Computed values

At the r2SCAN meta-GGA level, Be₂Sn₂P₃Bi (C2) shows an effective mass of electrons of 0.49 m₀.
According to DFT-LDA, PtNiSi₄ (R-3m) has an E_f of -0.45 eV atom⁻¹.
According to PET-MAD-S 1.6+D3(BJ) (machine-learned potential), ordered Sc₀.₅In₀.₅N (R3m) has an E_f of -1.03 eV atom⁻¹.
At the SG4 level, W₄RhAl₅ (P4/m) shows a density of states within about 0.2 eV of the Fermi energy of 0.590 states/eV per atom.
According to r²SCAN+D3(BJ), LaAl₂LuO₆ (P3m1) has an E_f of -3.14 eV atom⁻¹.
According to HSE06 hybrid DFT, Sc₂ZrN (Immm) (remark: without LO-TO splitting) has a highest optical phonon frequency at Γ of 503 cm⁻¹.
According to AM05, RbCsSe (P4/nmm) has an effective mass of electrons of 0.30 m₀.
According to HSE06 hybrid DFT, ScAlN2 (C2/m) (-1% uniaxial strain along [100]) has a calculated minimum vertical band gap of 2.888 eV.